| crystal | symmetry | case | functional | defect formation energy [eV] |
|---|---|---|---|---|
| GaBa4KAs2Te3 | P2_1/c, No. 14 | neutral vacant Te site (Va_Te), Te-rich chemical potentials | r2SCAN+rVV10 | 4.59 |
| AgSrBa2AsTe2 | P6_3/mmc, No. 194 | neutral vacant Te site (Va_Te), Te-rich chemical potentials | r2SCAN+rVV10 | 4.41 |
| AlBe2AgO4 | P-3m1, No. 164 | neutral vacant O site (Va_O), O-rich chemical potentials | HSE06 | 4.73 |
| ScSiS3 | C2/m | neutral Sc vacancy, Sc-rich | r2SCAN | 7.49 |
| Ca2Cd15Al2Si6O32 | P-1 | neutral Cd vacancy, Cd-rich | r2SCAN | 2.85 |
| MgBi2Te4 | C2/m, No. 12 | neutral vacant Mg site (Va_Mg), Mg-rich chemical potentials | r2SCAN+rVV10 | 3.04 |
| Zn3Pt5 | Cmmm, No. 65 | neutral vacant Pt site (Va_Pt), Pt-rich chemical potentials | r2SCAN | 1.23 |
| Ta8Al8Nd3Sr13O48 | P1, No. 1 | neutral vacant O site (Va_O), O-rich chemical potentials | r2SCAN | 6.02 |
| Hf3Y2N6 | C2/m, No. 12 | neutral vacant N site (Va_N), N-rich chemical potentials | r2SCAN | 3.24 |
| PtMgTe | F-43m, No. 216 | neutral vacant Mg site (Va_Mg), Mg-rich chemical potentials | r2SCAN | 0.96 |
| Y8AlSi2O16(AsO4) | P1 | neutral O vacancy, O-rich | r2SCAN | 2.03 |
| Gd2RhAg | P4/mmm | neutral Rh vacancy, Rh-rich | r2SCAN | 1.76 |
| TiNiRh2 | Cmcm | neutral Ti vacancy, Ti-rich | r2SCAN | 4.08 |
| Fe5Mn3VMg6H30 | P1, No. 1 | neutral vacant Mn site (Va_Mn), Mn-rich chemical potentials | r2SCAN | 0.71 |
| AlCuLa2O6 | Pmna, No. 53 | neutral vacant O site (Va_O), O-rich chemical potentials | r2SCAN | 1.64 |
| SrCa2MoO6 | P-1 | neutral O vacancy, O-rich | r2SCAN | 4.94 |